{"compound": "ZrNbZn4", "space_group": "F-43m", "method": "r2SCAN meta-GGA", "elastic constant (C11) [GPa]": 240, "elastic constant (C12) [GPa]": 77.2, "elastic constant (C44) [GPa]": 73.2}